Simulation summary

MgRuCoSi in F-43m, (110) face, 12.3 Å film / BEEF-vdW / electronic DOS in a window of about ±0.2 eV centered on the Fermi energy 0.805 states/eV per atom
SrIrBN in P4/nmm, (100) face, 5.6 Å film / DFT (PBEsol) / γ_surf 1.69 J m-2